First-principles data

Pt3CTe [P-1] / r2SCAN+rVV10 / V/N: 17.1 Å³ per atom
Ca1 Ir1 La2 O6 [R3̄, No. 148] / DFT-r2SCAN / theoretical density: 7.31 g cm⁻³ / E_hull (compound itself excluded from the hull): 35 meV atom⁻¹ / cohesion energy: 6.19 eV/atom
O1 Sb1 Sc1 [P4/nmm, No. 129] / r2SCAN+rVV10 / computed electronic band gap: 0.00 eV
Cu1 Mo2 Pd1 [Pmma, No. 51] / DFT-r2SCAN / computed electronic band gap: 0.00 eV
Cu2 Ge2 Rh1 Si2 Ti2 [Pmmn, No. 59] / DFT-r2SCAN / formation energy per atom: -0.41 eV/atom
(110)-oriented Cu2 Ge1 S6 Sb2 surface [Cm, No. 8] / r2SCAN+rVV10 (remark: may be polar) / surface energy: 0.46 J m-2
GaCr2TiN2 [P63/mmc] / DFT-r2SCAN / computed electronic band gap: 0.00 eV
Bi1 F1 Mg2 Se3 [P4/mmm, No. 123] / r2SCAN+rVV10 / V/N: 22.9 Å³ per atom
GaSiBO5 [P1] / DFT-r2SCAN / theoretical density: 3.74 g cm⁻³ / E_hull (compound itself excluded from the hull): 54 meV atom⁻¹ / cohesion energy: 6.03 eV/atom
Ni2O(OH)2 [R-3m] / r2SCAN+U+rVV10 / site magnetic moment (max.): 1.68 μB / magnetisation μ0M: 0.00 T / FM stabilisation energy against the most favourable competing order: -54 meV per magnetic atom
Si3 Ta4 [Fmmm, No. 69] / DFT-r2SCAN / V/N: 15.7 Å³ per atom
Cu3 O3 Sc1 [P1̄, No. 2] / r2SCAN+rVV10 / net magnetization: 0.00 μ_B/atom
Fe1 Ga1 Li1 Nb1 [F4̄3m, No. 216] / DFT-PBEsol / G-modulus: 82 GPa / Young's modulus: 207 GPa
Be1 Fe2 Ir1 [P4₂/mmc, No. 131] / DFT-r2SCAN / net magnetization: 1.50 μ_B/atom
As2 Mn5 Pt1 [Amm2, No. 38] / r2SCAN+rVV10 / V/N: 15.6 Å³ per atom
Bi2 Mn2 O3 S2 [I4̄m2, No. 119] / DFT-HSE06 / computed electronic band gap: 1.70 eV
Ga1 Mn3 V2 [P3̄m1, No. 164] / DFT-r2SCAN / bulk modulus K: 89 GPa
As2 La1 Ti1 [P4/nmm, No. 129] / r2SCAN+rVV10 / V/N: 24.3 Å³ per atom
SrCu2(BO3)2 [I-42m] / r2SCAN+U / bulk modulus K: 84 GPa
Ti3NbGe2 [Pmm2] / PET-MAD, harmonic, on a structure that the potential relaxed and DFT didn't / MLIP-predicted lowest ω_opt(Γ) (< 0 if imaginary): 88 1/cm / highest zone-centre mode wavenumber from an ML force field neglecting LO/TO splitting: 329 1/cm / minimum phonon frequency over cell-doubling q-points with a machine-learned interatomic potential (negative values denote imaginary frequencies): 46 1/cm / MLIP minimum phonon frequency ω_min (negative if imaginary, otherwise 0): 0 1/cm / maximum phonon frequency (machine-learning potential): 361 1/cm / average phonon frequency from a machine-learning interatomic potential: 204 1/cm
Al4 Bi4 Sc1 [P3̄m1, No. 164] / r2SCAN+rVV10 / computed electronic band gap: 0.00 eV
Hf1 Mn2 O6 Sn1 [R3, No. 146] / r2SCAN+U+rVV10 / site magnetic moment (max.): 4.21 μB / magnetisation μ0M: 0.00 T / FM stabilisation energy against the most favourable competing order: -12 meV per magnetic atom
(110)-oriented Ba3 O12 Ta4 surface [P4/mmm, No. 123] / DFT-r2SCAN / surface energy: 1.18 J m-2
Ga2Ge3N4 [P1] / DFT-r2SCAN / formation energy per atom: -0.05 eV/atom
Te3 Ti2 [R3̄c, No. 167], double counting: fixed, bands: r2scan, kelvin: 600 / r2SCAN+DMFT at 600 K with a fixed double counting, paramagnetic / DMFT gap in the paramagnetic phase: 0.0 eV / DMFT quasiparticle mass enhancement m*/mb: 1.41 / γ_DMFT per f.u.: 19.5 mJ/(mol K²) / maximum persistent local moment μ_loc (one Cartesian component, paramagnetic DMFT): 0.38 μB / largest DMFT instantaneous local moment m_inst along the spin quantisation axis: 1.61 μB
Cu2 La1 O4 [C2/c, No. 15] / r2SCAN+U (remark: the magnetic order is undecided) / site magnetic moment (max.): 0.63 μB / magnetisation μ0M: 0.14 T / FM stabilisation energy against the most favourable competing order: 0.9 meV per magnetic atom
(111)-oriented chalcopyrite zinc tin nitride surface [I4̄2d, No. 122] / r2SCAN+rVV10 (remark: may be polar) / surface energy: 1.89 J m-2
(101̄1)-oriented Hf2 Ni9 Zr1 surface [P6₃/mmc, No. 194], treated as non-magnetic / DFT-r2SCAN / work function φ: 4.50 eV
Fe1 Th1 [I4₁/amd, No. 141] / DFT-r2SCAN / V/N: 22.5 Å³ per atom
Ni1 Pd4 [P3̄m1, No. 164] / DFT-r2SCAN / theoretical density: 11.25 g cm⁻³ / E_hull (compound itself excluded from the hull): 15 meV atom⁻¹ / cohesion energy: 4.21 eV/atom / total DOS at the Fermi energy: 0.82 per eV per atom
Au2 Ba1 S4 Si1 [P422, No. 89] / DFT-r2SCAN / theoretical density: 5.85 g cm⁻³ / cohesion energy: 4.15 eV/atom
Zr5Os3C [P4/mmm] / DFT-r2SCAN / V/N: 17.3 Å³ per atom